- Rb2KInI3Br (Pm): PBEsol one-third of the trace of the high-frequency dielectric tensor 3.524, directionally averaged long-wavelength refractive index 1.877
- MgK₂GeSe₄ (I4̄2m): r²SCAN one-third of the trace of the high-frequency dielectric tensor 4.681, directionally averaged long-wavelength refractive index 2.164, birefringence (n_e − n_o) 0.163
- Zn₂SrBaO₂S₂ (P3m1): LDA+U one-third of the trace of the high-frequency dielectric tensor 4.906, directionally averaged long-wavelength refractive index 2.215, birefringence (n_e − n_o) -0.210
- Zn₂SrF₆ (C2/m): PBEsol one-third of the trace of the high-frequency dielectric tensor 2.283, directionally averaged long-wavelength refractive index 1.511
- kesterite ZnAg₂SiSe₄: PBEsol (remark: doubtful) one-third of the trace of the high-frequency dielectric tensor 8.795, directionally averaged long-wavelength refractive index 2.966
- elpasolite-type GaK₂NaF₆: PBEsol one-third of the trace of the high-frequency dielectric tensor 2.080, directionally averaged long-wavelength refractive index 1.442, birefringence (n_e − n_o) 0.000
- tetragonal TiSrO₃, +2% axial strain in the [100] direction: r²SCAN+D3(BJ) one-third of the trace of the high-frequency dielectric tensor 5.662, directionally averaged long-wavelength refractive index 2.380; vs measured: unstrained TiSrO3 (cubic, Pm-3m): refractive index = 2.41 (mean index); unstrained TiSrO3 (perovskite, Pm-3m): electronic permittivity = 5.2
- PbFCl-type LaSeF (P4/nmm): PBEsol (remark: doubtful) one-third of the trace of the high-frequency dielectric tensor 6.643, directionally averaged long-wavelength refractive index 2.577
- Rb2I2Br3Cl (R3m): SG4 one-third of the trace of the high-frequency dielectric tensor 3.641, directionally averaged long-wavelength refractive index 1.908, birefringence (n_e − n_o) 0.573
- ZrTa3O6 (R-3): r²SCAN one-third of the trace of the high-frequency dielectric tensor 6.207, directionally averaged long-wavelength refractive index 2.491
- MgV2S6 (C2/m), +1.5% biaxial strain in the (001) plane: r²SCAN (remark: doubtful) one-third of the trace of the high-frequency dielectric tensor 8.948, directionally averaged long-wavelength refractive index 2.991
- BiLaO₂Se (P2₁/m), -1.5% axial strain in the [001] direction: r²SCAN+D3(BJ) one-third of the trace of the high-frequency dielectric tensor 6.493, directionally averaged long-wavelength refractive index 2.548